Calculated properties

compound  symmetry  system  theory  result
Zn3HgSe4  Cm, #8  -  Stillinger-Weber (force field)  bulk modulus 67 GPa
ullmannite-type IrBiTe(0 0 1)  -  thickness t = 9.8 Å  HSE06  electron affinity 4.46 eV